Formula  Case  Method  Remark  Result
Ge  H_{i}–Ga_{Ge} complex, at the measured lattice, charge 0, atom: Ge with 1 H at 1.58 Å and 3 Ge at 2.43 Å, 1.6 Å from the defect  DFT (r2SCAN)  -  net Bader charge on Ge in the ground state 0.23 e; change in Ge Bader charge relative to the perfect crystal 0.23 e
rutile GeO2  H_{i}–N_{O} complex, charge 0, atom: Ge with 5 O at 1.87 to 1.95 Å and 1 N at 1.92 Å, 1.9 Å from the defect  DFT (r2SCAN)  -  net Bader charge on Ge in the ground state 2.52 e; change in Ge Bader charge relative to the perfect crystal -0.06 e
Si0.5Ge0.5(100)-(2×1):H with one H per dimer atom  surface Ge atom (bonded to H and 2 Ge; 0.3 Å above the adsorbate-free surface's top heavy atom) beside intact adsorbed 1,3-dimethylimidazol-2-ylidene, 0.82 nm⁻² coverage  r²SCAN on r²SCAN+rVV10 geometries  one random arrangement of the alloy; at best metastable, as a reacted form is lower; a bond of the surface opens  net Bader charge of the germanium atom in the ground state 0.17 e; Bader charge on Ge in the core-hole state, including the charge of the hole 0.04 e